First-principles data

gaseous AlMe3(SMe2), name: (dimethyl sulfide)trimethylaluminium by ωB97M-V//ωB97X-D3(BJ) -> S 3p share of the extra electron's orbital in the fragmented anion 77 %, C 2p share of the extra electron's orbital in the fragmented anion 16 %, H 1s share of the extra electron's orbital in the fragmented anion 4 %, root-mean-square radius of the extra electron's orbital in the fragmented anion 2.0 Å